Calculated properties

monoclinic P21/c ZrO2 with 6.25% cation-site Sc doping and 1.56% of O sites vacant for charge compensation (clamped to the polar phase's (111) plane at 0% biaxial strain, in its own lowest orientation, one quasi-random Zr30Sc2O63 cell) was studied in r²SCAN+rVV10 (remark: the monoclinic phase is strongly distorted), where its effective coordination number of Sc equals 5.8, its mean bond length of Sc equals 2.119 Å, its effective coordination number of Zr equals 6.2, its mean bond length of Zr equals 2.130 Å, its effective coordination number of O equals 3.2 and its mean bond length of O equals 2.132 Å. charge-compensated Sc-doped tetragonal Hf0.5Zr0.5O2 (P42/nmc) with Sc on 6.25% of cation sites and vacancies on 1.56% of O sites (clamped to the polar phase's (001) plane at -3% biaxial strain, in its own lowest orientation, one quasi-random Hf15Zr15Sc2O63 cell) was studied in r²SCAN+rVV10, where its effective coordination number of Sc equals 6.4, its mean bond length of Sc equals 2.136 Å, its effective coordination number of Hf equals 6.6, its mean bond length of Hf equals 2.121 Å, its effective coordination number of Zr equals 6.8 and its mean bond length of Zr equals 2.143 Å. charge-compensated Sc-doped tetragonal HfO2 (P42/nmc) with Sc on 6.25% of cation sites and vacancies on 1.56% of O sites (clamped to the polar phase's (111) plane at +2% biaxial strain, in its own lowest orientation, one quasi-random Hf30Sc2O63 cell) was studied in r²SCAN+rVV10 (remark: the tetragonal cell is distorted, and is tetragonal only on average), where its effective coordination number of Sc equals 5.6, its mean bond length of Sc equals 2.124 Å, its effective coordination number of Hf equals 6.6, its mean bond length of Hf equals 2.130 Å, its effective coordination number of O equals 3.4 and its mean bond length of O equals 2.131 Å.